hafnium disilicide (HfSi2) (space group Cmcm), unsupported Ø 0.92 nm nanowire with [001] axial orientation, made, 15 atoms/cell, cell formula Hf5Si10, 300 K, I ∥ wire axis by DFT (r2SCAN) (remark: not checked against measurements; partly reconstructed from the ideal cut; magnetic here, unlike the bulk, perhaps spuriously; very sensitive to the Fermi level) -> ballistic conductance Gb 1.74 G₀, ballistic conductance normalised to cross-sectional area 0.202 ×10¹⁵ S/m², area-normalized ballistic conductance relative to bulk 0.484, CRTA conductivity divided by the bulk value at identical τ 0.247, percentage of ballistic conductance carried by majority-spin electrons 41 %
RuOF4* → RuOF3* + F* on Ru(0001) precovered with 11.8 H/nm², in-plane cell area 1.02 nm² by harmonic transition-state theory on r²SCAN+rVV10//rev-vdW-DF2 (remark: the same calculation in rev-vdW-DF2 missed its lab check on clean surfaces' barriers; may be too fast, as any rise to the separated fragments isn't counted) -> log₁₀ of the forward rate constant kf (s⁻¹) at 200 °C 12.6, log₁₀ of the forward rate constant kf (s⁻¹) at 300 °C 12.7, log₁₀ of the forward rate constant kf (s⁻¹) at 400 °C 12.7, base-10 logarithm of the reaction probability per incident gas molecule at 300 °C, if not blocked by the layer 0.0
a Si dangling bond (backed by two Si and one Ge) near the interface of SiO2 on Si0.75Ge0.25(110) strained to Si, 0.8 Å into the Si0.75Ge0.25 from interface 2, total charge +1, reaction: Si-H + H on an anion → bare Si + H2 by HISS (remark: one path at one site in one model; the H2 is bound to the site; the reactants have a lower arrangement; the same calculation in HSE06 missed its lab check) -> initial-state energy relative to an isolated neutral dangling bond, gas-phase H2 and a hole at the valence-band maximum of Si0.75Ge0.25 -0.42 eV
β-Si3N4(0001) with F and NH coverages of 6.0 and 6.0 nm⁻², recoil ejection of SiF from the surface, E_recoil = 21.86 eV applied to SiF as a whole along the outward surface normal, 3 Si-N surface bonds, Si 1.28 Å below the topmost atom, 1.50 nm² cell, 0 K, single trajectory, desorbing fragment = kicked atoms and any ligands dragged along, minus those lost by r²SCAN molecular dynamics -> out-of-plane kinetic energy of the departing fragment at 5.73 fs 19.37 eV, out-of-plane kinetic energy of the departing fragment at 11.63 fs 14.99 eV, out-of-plane kinetic energy of the departing fragment at 19.05 fs 10.27 eV, out-of-plane kinetic energy of the departing fragment at 27.44 fs 6.91 eV, out-of-plane kinetic energy of the departing fragment at 37.19 fs 4.33 eV, out-of-plane kinetic energy of the departing fragment at 52.19 fs 1.95 eV
the gas-phase dissociation W(CO)3(PH3) → W(CO)3 + PH3 by CCSD(T)//ωB97X-D3(BJ) (remark: not checked against measurements) -> dissociation energy at 0 K 1.53 eV
zinc-blende ZnTe, germanium substitutional on zinc, lowest-energy structure taken separately for each charge by DFT (r2SCAN) (remark: not checked against measurements) -> diagonal component of the isotropic elastic dipole tensor, P11 = P22 = P33 (charge state 0, positive for lattice expansion) 5.5 eV
gas-phase reaction of Ir(CH2CHCH2)(CO)3 with CH3CH2I giving the oxidative-addition product Ir(CH2CHCH2)(C2H5)I(CO)3 by transition-state theory with Eckart tunneling on r²SCAN-D4//ωB97X-D3(BJ) (remark: the same calculation in ωB97M-V missed its lab check on rates; may be far slower at low pressure; backside and radical paths weren't searched) -> log10 k at 100 °C (high-pressure limit, k in cm³ molecule⁻¹ s⁻¹) -36.4, log10 k at 200 °C (high-pressure limit, k in cm³ molecule⁻¹ s⁻¹) -31.9, log10 k at 300 °C (high-pressure limit, k in cm³ molecule⁻¹ s⁻¹) -28.9, log10 k at 400 °C (high-pressure limit, k in cm³ molecule⁻¹ s⁻¹) -26.8
amorphous In-Ga-Zn oxide (In:Ga:Zn = 2:1:2), O atom (bonded to 1 In, 1 Ga and 2 Zn; 3.94 Å from the defect) at two interstitial H from a split H2 (charge 0; as one H on metal and a hydroxyl; the metals nearest to either H are Zn at 1.6 Å, In at 2.7 Å, In at 2.8 Å, Zn at 2.8 Å and In at 3.1 Å) by LAK on r²SCAN geometries (remark: such values missed their lab check; a learned potential made the glass; the sign means little, as η is near 1) -> ¹⁷O quadrupolar coupling constant C_Q 2.68 MHz
pentatitanium trisilicide (Ti5Si3) (space group P63/mcm), Mn5Si3-type, (01-10)[0001] shear, other stress components relaxed by RPBE (remark: the same calculation in r2SCAN missed its lab check) -> τ_ideal (true shear stress, first peak) 16.1 GPa
3C-silicon carbide (space group F-43m), copper substitutional on carbon, neutral defect with 3 unpaired electrons by PBEsol (partly with r²SCAN force constants) + T-matrix and Boltzmann transport (remark: the same calculation in r2SCAN missed its lab check; leaves out scattering by the defect's spin or reorientation; may not be converged in the phonon mesh; from a small supercell, whose images affect the defect strongly) -> lattice thermal conductivity κL (300 K, 1e17 defects/cm³) 479 W/(m·K), lattice thermal conductivity at 300 K for a defect concentration of 1 × 10¹⁸ cm⁻³ 455 W/(m·K), phonon thermal conductivity at 300 K and a defect density of 1 × 10¹⁹ cm⁻³ 363 W/(m·K), kph (300 K, defect conc. 1e20 cm⁻³) 187 W/(m·K)
bare α-quartz SiO2(0001), closed by siloxane bridges, reaction AlMe3 → AlMe2* + Me* (dissociative adsorption), 1.44 nm² cell by RPBE//r²SCAN+rVV10 (remark: r2SCAN+rVV10 missed its lab check on barriers; may be largely strain) -> transition-state energy above the adsorbed reactants 2.74 eV, ΔETS (vs. separated reactants) 3.08 eV, overall kinetic barrier (largest E_later − E_earlier over all pairs of states) 3.08 eV
amorphous hydrogenated silicon-rich nitride (SiN:H) with 13 atomic percent hydrogen (simulation cell Si52N56H16), reaction Si-H + H2 → Si-H + H2 of one molecule with one Si-H bond, at one 1.49 Å bond picked for a low transition state, with the attacked Si bonded to 1 H, 2 N and 1 Si, and the leaving H to 1 Si by transition-state theory on r²SCAN+rVV10 (remark: not checked against measurements; the glass is a bond-switching model; other bonds change too; no tunnelling or back reaction) -> log10 prefactor (s⁻¹, incl. ZPE term, 900 °C) 9.9